First-principles data

HISS run on diamond cubic Si in Fd-3m, complex of interstitial Fe and a substitutional In dopant, net spin 4 μB at charge +1 and 3 μB at charge 0 (remark: this method missed its lab check) finished: (0/+1) thermodynamic transition level above the valence band edge = 0.26 eV, (0/+1) thermodynamic transition level below the conduction band edge = 1.16 eV
rev-vdW-DF2 run on atomic O adsorbed on Ru(10-15) precovered with 2.4 Me-amd per nm², 1.69 nm² cell, Me-amd: N,N'-dimethylacetamidinate (remark: this method missed its lab check on clean surfaces) finished: formation energy referenced to gas-phase H2O and H2 = -0.55 eV
r2SCAN with semicore states run on amorphous phase of In-Ga-Zn-O with 3:1:1 cation stoichiometry, O atom (bonded to 4 In at 2.23 to 2.30 Å), defect-free, quenched sample 7 (remark: such values missed their lab check; a learned potential made the glass) finished: ¹⁷O NMR quadrupolar coupling parameter C_Q = 2.55 MHz
collision-limit rate theory on CCSD(T)//ωB97X-D3(BJ) run on gas-phase proton-transfer ligand exchange between NiCl2 and CH3CH(CH3)OH forming Ni(CH3CH(CH3)O)Cl + HCl (remark: the same calculation in ωB97M-V missed its lab check on rates; no saddle was found, and the real rate may be far lower; a large T1 diagnostic) finished: log10 of the upper-bound bimolecular rate constant in cm³/(molecule·s) at 100 °C (high-pressure limit) = -16.0, log10 of the upper-bound bimolecular rate constant in cm³/(molecule·s) at 200 °C (high-pressure limit) = -14.6, log10 of the upper-bound bimolecular rate constant in cm³/(molecule·s) at 300 °C (high-pressure limit) = -13.6, log10 of the upper-bound bimolecular rate constant in cm³/(molecule·s) at 400 °C (high-pressure limit) = -13.0
r2SCAN with semicore states run on amorphous phase of In-Ga-Zn-O with 1:3:2 cation stoichiometry, O atom (bonded to 2 Ga and 1 Zn at 1.82 to 2.00 Å), defect-free, quenched sample 8 (remark: such values missed their lab check; a learned potential made the glass) finished: ¹⁷O NMR quadrupolar coupling parameter C_Q = 5.58 MHz
DFT-r2SCAN run on In-Ga-O in the amorphous phase (In:Ga at. ratio 1:2), O atom (bonded to 2 In and 1 Ga; 2.59 Å from the defect) at an O vacancy (charge +2; the missing O was bonded to 2 In and 2 Ga; nearest metals In at 2.0 Å, Ga at 2.3 Å, Ga at 2.4 Å, In at 2.5 Å and In at 3.5 Å) (remark: such values missed their lab check; a learned potential made the glass) finished: ¹⁷O NMR quadrupolar coupling parameter C_Q = 6.06 MHz, asymmetry η_Q of the quadrupole coupling tensor = 0.27
r2SCAN+rVV10 on rescaled rev-vdW-DF2 geometries run on subsurface interstitial C under the Si-terminated MnP-type RhSi(011) surface, axes b < a < c, 1.3 C atoms/nm², most stable site 2.15 to 4.3 Å deep (remark: the same calculation in rev-vdW-DF2 missed its lab check on pure metals; a whole plane shifted sideways, so it may depend on the slab's size) finished: ΔE_abs of C vs. gas-phase CH4 − 2 H2 (negative = exothermic) = 4.27 eV, energy relative to adsorbed C = 1.28 eV
HSE06-D3(BJ)//r2SCAN+rVV10 run on (101)-oriented alpha-cristobalite SiO2 with a silanol number of 4.9 OH/nm2 (all single silanols), reaction O-Al(iBu)2* → O-AlH(iBu)* + Me2C=CH2 (β-hydride elimination; following O-H* + Al(iBu)3 → O-Al(iBu)2* + isobutane; the grafted Al is bonded to one O and one OH of the surface), 1.63 nm² cell finished: lowest unoccupied orbital energy of the slab on the vacuum scale after the step, once any gaseous product has left = -1.38 eV
r2SCAN+rVV10//rev-vdW-DF2 run on reaction Sc(MeCp)3* → Sc(cyclo[C(CH2)CHCHCHCH])(MeCp)2* + H* on Al/Sc-terminated Al3Sc(111) precovered with 6.9 H per nm², 2.03 nm² cell (remark: the same calculation in rev-vdW-DF2 missed its lab check on clean surfaces' barriers; the surface itself rearranges; the barrier may be too high, as the path starts above the reactants' lowest state; the search may have missed a lower arrangement of the layer) finished: forward barrier E_a,fwd, referenced to the adsorbed reactant = 1.36 eV
optB86b-vdW on r2SCAN geometries run on Nb2N in P-31m, vacancy-mediated Li diffusion, on Nb's site, paired with a vacancy of Nb, rich limits set by the pure elements or spontaneous vacancies, ignoring other compounds (remark: the same calculation in r2SCAN missed its lab check; diffusion in real samples may be far faster) finished: activation energy of diffusion with equilibrium vacancies, Nb-rich = 5.82 eV, activation energy of diffusion with equilibrium vacancies, N-rich = 4.24 eV
r2SCAN+rVV10 run on bulk diffusion of Mn in Cu (remark: the same calculation in r2SCAN missed its lab check) finished: activation energy for diffusion (including any defect formation energy) = 2.01 eV
rev-vdW-DF2 run on Rh(acac)(CO)2 adsorbed on Rh(111) precovered with 15.9 Zn per nm², 1.57 nm² cell, acac: acetylacetonate finished: d(Rh_ads–Zn_surf), shortest = 3.03 Å, longest C–C bond in the adsorbed species = 1.50 Å, adsorbate Rh–O bond length = 2.05 Å, longest C–O bond in the adsorbed species = 1.29 Å, adsorbate Rh–C bond length = 1.85 Å
rev-vdW-DF2 run on splitting of SiCl3CH3* into CH3* and SiCl3* on the scandium/silicon-terminated (010) face of ScSi (c the shortest axis, b the longest) (remark: not checked against measurements) finished: ΔE_rxn (species adsorbed separately) = -1.39 eV
ωB97M-V/SMD//B3LYP-D4 run on aqueous cleavage of the Si-Si bond of SiF3-SiH2BH3⁻ (a cluster model of boron-doped silicon) by water, 3 further explicit waters, in pure water, associative path (remark: this method missed its lab check) finished: ΔG(separated reactants → reactant complex) at 25 °C = 23.3 kJ/mol, relative Gibbs free energy of TS1 (Si-O bond forming and 2 H transfers, 25 °C, separated reactants set to zero) = 66.1 kJ/mol, Gibbs energy of the addition intermediate at 25 °C measured from the isolated reactants = 45.5 kJ/mol, G(TS2) − G(separated reactants) for Si–Si cleavage with H transfer at 25 °C = 144.4 kJ/mol, relative free energy of the product complex (PC) at 25 °C, with the sum of the isolated reactants set to zero = -76.9 kJ/mol
DFT-HSE06 run on interstitial H near the interface of orthorhombic HfO2(100) on amorphous SiO2, 1.8 Å into the amorphous SiO2 from interface 1, bonded to 1 O at charge +1, bonded to 1 Si at charge -1 (remark: one site in one model; a metastable level; the H stays a proton, with its electrons on the stack's own atoms; this method missed its lab check) finished: (+1/0) charge transition level above the VBM of orthorhombic HfO2 = 5.12 eV, E_C − ε(+1/0) for orthorhombic HfO2 = 0.91 eV, (+1/0) charge transition level above the a-SiO2 VBM = 5.65 eV, conduction band minimum of amorphous SiO2 minus the (+1/0) charge transition level = 1.82 eV, (0/-1) charge transition level above the VBM of orthorhombic HfO2 = 2.29 eV, E_C − ε(0/-1) for orthorhombic HfO2 = 3.74 eV
ωB97M-V/SMD//B3LYP-D4 run on scission of the Si-N bond of Si(OH)3-NHSiH3 (a Si3N4 model cluster) by HF2⁻ in aqueous solution, no further explicit waters, etchant at 1 mol/L, associative path (remark: this method missed its lab check; with so few waters the separated reactants lie too high, so the etchant seems too reactive) finished: ΔG(separated reactants → reactant complex) at 25 °C = -5.0 kJ/mol, first transition-state free energy referenced to the reactants at infinite separation (silicon–fluorine bond formation, 25 °C) = 23.0 kJ/mol, ΔG of the first intermediate (adduct) vs. separated reactants at 25 °C = 8.6 kJ/mol, G(TS2) − G(separated reactants) for H transfer at 25 °C = 36.2 kJ/mol, relative Gibbs energy of the adduct INT2 (25 °C, separated reactants as zero) = 3.9 kJ/mol, Gibbs energy ΔG of the Si–N bond-breaking transition state TS3 at 25 °C referenced to infinitely separated reactants = 6.4 kJ/mol
harmonic transition-state theory on rev-vdW-DF2 run on the reaction Co(iPr-amd)2* → Co(CH3CH(CH3)NC(CH3)NC(CH3)CH3)(iPr-amd)* + H* on Co/Si-terminated CoSi(100) precovered with 5.1 Cl per nm², 1.56 nm² cell, iPr-amd: N,N'-diisopropylacetamidinate (remark: this method missed its lab check on clean surfaces' barriers; includes a transfer of charge that depends on the cell, and is probably overstated; may be too fast, as any rise to the separated fragments isn't counted) finished: base-10 logarithm of the forward reaction rate constant in s⁻¹ at 200 °C = 1.5, base-10 logarithm of the forward reaction rate constant in s⁻¹ at 300 °C = 3.2, base-10 logarithm of the forward reaction rate constant in s⁻¹ at 400 °C = 4.5
HISS + transition-state theory with r2SCAN prefactors run on an O vacancy holding one H in amorphous In-Al oxide (In:Al = 2:1), mean over sites (remark: a learned potential made the glass; not checked against measurements) finished: log10 k_hop(100 °C) in s⁻¹, minimum-E_a transfer of H from a metal cation to a lattice oxygen giving OH, charge state +1 = -3.2, log10 k_hop(250 °C) in s⁻¹, minimum-E_a transfer of H from a metal cation to a lattice oxygen giving OH, charge state +1 = 1.5, log10 k_hop(400 °C) in s⁻¹, minimum-E_a transfer of H from a metal cation to a lattice oxygen giving OH, charge state +1 = 4.2
r2SCAN on r2SCAN+rVV10 geometries run on β-Si3N4(10-10) surface with 4.5 NH2 and 4.5 NH groups per nm², Zr atom (bonded to 4 Cl, and to 2 N of the surface) of intact adsorbed ZrCl4, coverage 0.76 per nm² finished: atoms-in-molecules (AIM) charge on Zr in the ground state = 2.42 e, Bader charge of Zr with the core hole (hole charge included) = 2.32 e, core-hole-induced increase in the adsorbate's Bader electron count (overestimates CT) = 0.36
RPBE + harmonic transition-state theory on rescaled r2SCAN geometries and vibrations run on Ni3Al in Pm-3m, interstitial P diffusion, on the way P takes a site of Ni and pushes that atom out (remark: not checked against measurements; run without spin, though r2SCAN would give the crystal moments; most of the impurity would be trapped at vacancies, so a measured diffusivity would be lower) finished: log10 diffusivity (m²/s, T = 100 °C) = -27.1, log10 diffusivity (m²/s, T = 400 °C) = -17.5, log10 diffusivity (m²/s, T = 800 °C) = -13.0, activation energy for diffusion from the Arrhenius slope at 400 °C = 1.60 eV, log₁₀[D₀/(m² s⁻¹)] at 400 °C = -5.5
rev-vdW-DF2 run on cluster of 3 Fe atoms on a MoTe2 monolayer, unreacted with the surface (remark: the same calculation in r2SCAN+rVV10 missed its lab check; an atom lies within the surface; rests on an intact structure that is metastable against reacting with the surface; the flat form isn't level) finished: heaped or upright form energy, taken relative to the flat-lying form = -1.25 eV
transition-state theory on r2SCAN+rVV10 run on amorphous Hf2Si2O5N2, reaction Si-N + H2 → Si-H + H-N of one molecule with one Si-N bond, at one 1.68 Å bond picked as typical, with the attacked Si bonded to 2 O and 2 N, and the leaving N to 2 Si and 1 Hf at angles of 126° and 134° to the bond (remark: not checked against measurements; a learned potential made the glass; may be several orders of magnitude too high; the search is unsure in glasses with a metal; the attacked bond doesn't fully break; a higher saddle may lie on the way; no tunnelling or back reaction) finished: log10(k/s⁻¹) at 25 °C, with the molecule already next to the bond = -17.9, log10(r/s⁻¹) for the per-bond rate r at 25 °C and an equilibrium gas pressure of 1 bar = -40.4
r2SCAN+rVV10 run on F/Al(100) (single adatom) (remark: this method missed its lab check on barriers) finished: E_a for hopping along the fast-diffusion direction = 0.221 eV
DFT-PBEsol run on polar orthorhombic (Pca21) HfO2 with Ca on 3.12% of the cation sites and Ta on 6.25% of the cation sites, stress-free, one quasi-random Hf29Ta2CaO64 cell, uniform polarization reversal with the polar and spacer layers swapping roles (remark: the same calculation in r2SCAN+rVV10 missed its lab check; another path to the same state is lower; real films switch at far lower fields) finished: intrinsic coercive field from max. dE/dP along the path, forward switching = 14.9 MV/cm, intrinsic coercive field from max. dE/dP along the path, backward switching = 13.7 MV/cm